Computed values

A surface Ni atom (bonded to 4 Si, and to Br and Ti of the adsorbate; 0.3 Å above the adsorbate-free surface's top heavy atom; one of 2 alike) beside reacted TiBr4 (split into Br3Ti (on Ni and Si) and Br (on Si)) on bare (010) surface of NiSi (space group Pnma, b < a and b < c) (coverage 0.89 × 10¹⁴ cm⁻²) was studied in RPBE ΔSCF on r2SCAN+rVV10 geometries (remark: its lab check passed, but had no case like this; the thin slab distorts; the surface is metastable, as it has a lower form; its calibration, in a metal, may not carry over; other products may be lower), where its Ni 2p3/2 core-level binding energy relative to E_F (calibrated against one experimental peak) equals 852.75 eV.